DFT results

[r2SCAN meta-GGA] monoclinic In5P2N2Sb (space group C2, no. 5): average nearest-neighbor distance at the 4-coordinate N site = 2.214 Å
[r2SCAN meta-GGA] Al5Ga3N6Sb2 (space group Cm): average nearest-neighbor distance at the 4-coordinate N site = 2.009 Å
[r2SCAN meta-GGA] monoclinic GaAlN2 (space group C2/m, no. 12): average nearest-neighbor distance at the 4-coordinate N site = 1.853 Å
[r2SCAN meta-GGA] monoclinic In5N3As2 (space group C2, no. 5): average nearest-neighbor distance at the 4-coordinate N site = 2.204 Å